{"formula": "the aqueous cleavage of the Si-Ge bond of Si(OH)3-GeH3 (a cluster model of SiGe) by water", "case": "3 further explicit waters, in pure water, associative path", "xc": "PBE0-D3(BJ)/SMD//B3LYP-D4", "remark": "this method missed its lab check; in ωB97M-V/SMD it lies below a neighboring minimum, so is no barrier from that side", "Gibbs free energy of the first transition state (Si-O bond formation) relative to the separated reactants at 25 °C [kJ mol⁻¹]": 59.2, "ΔG(TS3, H transfer) vs. separated reactants at 25 °C [kJ mol⁻¹]": 37.9}
{"formula": "the reaction SiH2Br2* → SiHBr2* + H* on Si-terminated tetragonal MoSi2(112)", "xc": "RPBE//rev-vdW-DF2", "apparent activation energy relative to the gas-phase reactant [eV]": 0.61}